With r2SCAN molecular dynamics, we obtain for the recoil ejection of NH3 from the surface of HCl-modified (3.4 nm⁻²) reconstructed a-Si3N4 surface with NH2 and NH (4.206 eV center-of-mass recoil of NH3 along the outward normal, with its N atom 2.00 Å below the highest atom and 1 N-Si bond to the substrate, cell area 1.16 nm², T = 0 K, one trajectory) (remark: may be off, as the trajectory didn't conserve energy well; a learned potential made the glass) an Ek of NH3 normal to the surface (t = 125.02 fs) of 0.27 eV.